DFT results

When Sr2Au (space group Pnnm) is calculated with vdW-DF-C09, the lowest optical phonon at the zone centre (negative if imaginary) is 38.04 cm⁻¹.

When BaZnGa (space group P-6m2) is calculated with HSE06 hybrid DFT, the lowest optical phonon at the zone centre (negative if imaginary) is 75.87 cm⁻¹.

When CuAlSnSe4 (space group No. 82) is calculated with DFT (PBEsol), the lowest optical phonon at the zone centre (negative if imaginary) is 64.45 cm⁻¹, the mean lattice thermal conductivity at 300 K is 3.874 W/(m K), the lattice thermal conductivity across the c axis at 300 K is 3.598 W/(m K), the lattice thermal conductivity along the c axis at 300 K is 4.428 W/(m K) and the mean lattice thermal conductivity at 300 K with a single isotope of each element is 3.941 W/(m K).

When MoAl (space group No. 227) is calculated with HSE06 hybrid DFT, the lowest optical phonon at the zone centre (negative if imaginary) is 184.0 cm⁻¹.

We ran DFT (PBEsol) on InGaAl2N4 (space group No. 38) and found that its lowest optical phonon at the zone centre (negative if imaginary) is 110.2 cm⁻¹, its mean lattice thermal conductivity at 300 K is 78.43 W/(m K) and its mean lattice thermal conductivity at 300 K with a single isotope of each element is 80.11 W/(m K).

When TiMo2Sb (space group No. 131) is calculated with DFT (PBEsol), the lowest optical phonon at the zone centre (negative if imaginary) is 110.0 cm⁻¹, the resistivity from phonons at 300 K (in the basal plane) is 20.78 μΩ cm, the resistivity from phonons at 300 K (along c) is 46.32 μΩ cm, the electron-phonon coupling constant λ is 0.435 and the electrons' mean free path at 300 K is 5.200 nm.

When Cu3Ga (space group No. 221) is calculated with HSE06 hybrid DFT, the lowest optical phonon at the zone centre (negative if imaginary) is 148.5 cm⁻¹.

We ran r2SCAN meta-GGA on Cs2Sb2STe2Se (space group No. 1) and found that its lowest optical phonon at the zone centre (negative if imaginary) is 13.04 cm⁻¹, its mean electronic relative permittivity is 5.594 and its long-wavelength refractive index (mean over directions) is 2.365.